Calculated properties

| Formula | Case | Theory | Calculated E_g of the thin slab before reaction, surface states included [eV] | Calculated thin-slab band gap including surface states at the transition state [eV] | Calculated E_g (thin slab with surface states, after the step, any gaseous product desorbed) [eV] |
|---|---|---|---|---|---|
| α-cristobalite SiO₂(101) surface with 4.9 single silanols/nm² | etch step (*O)SiF(CH3)2 + HF(g) → *OH + SiF2(CH3)2(g) (HF breaking the last Si-O back bond), 1.63 nm² cell | r²SCAN+rVV10 | 6.45 | 6.45 | 6.71 |